First-principles data

trigonal In3B3As4Sb2 (space group P3m1, No. 156) by AM05 => formation energy per atom 0.35 eV per atom
hexagonal Hf3GaC2 (space group P6_3/mmc, No. 194) by PET-MAD-S 1.6 (machine-learned potential) => formation energy per atom -0.98 eV per atom
monoclinic SnSi4Ge4C (space group Cm, No. 8) by DFT (LDA) => formation energy per atom 0.21 eV per atom
tetragonal Al7AsSb6 (space group I-4m2, No. 119) by MS0 => formation energy per atom -0.30 eV per atom
hexagonal RbKNaBi (space group P6_3mc, No. 186) by rSCAN => formation energy per atom -0.49 eV per atom
tetragonal Ba2SnGeO6 (space group P4/mmm, No. 123) by DFT-PBEsol => formation energy per atom -2.26 eV per atom
orthorhombic ZrTaAu8 (space group Cmmm, No. 65) by hybrid DFT (HSE06) => formation energy per atom -0.13 eV per atom
orthorhombic Rb2PdBrCl2I (space group Amm2, No. 38) by DFT (r2SCAN) => formation energy per atom -1.49 eV per atom
tetragonal CdZn3S4 (space group P-4m2, No. 115) by RPA@r²SCAN (remark: doubtful: it includes the strain energy of another functional's geometry) => formation energy per atom -1.02 eV per atom
VPdPt (space group Fmm2) by DFT (r2SCAN) => formation energy per atom -0.46 eV per atom
orthorhombic Hf4Fe4Ir2Rh2AlIn3 (space group Fmm2, No. 42) by PET-OMat-S (machine-learned potential) => formation energy per atom -0.48 eV per atom
monoclinic CsPF4 (space group C2, No. 5) by PET-MAD-S 1.6 (machine-learned potential) => formation energy per atom -2.68 eV per atom